{"compound": "orthorhombic CuGeSi3Zr2", "space_group": "Cmcm", "method": "DFT (r2SCAN)", "lightness (L*)": 78, "redness (a*)": -1, "CIELAB b*": 1, "C*": 2}